{"compound": "B5N3PAs", "space_group": "Imm2", "system": "at 4 GPa", "method": "HSE06", "computed band-gap energy [eV]": 1.3}
{"compound": "V4MoAl", "space_group": "P4/mmm", "method": "optB86b-vdW", "computed band-gap energy [eV]": 0.0}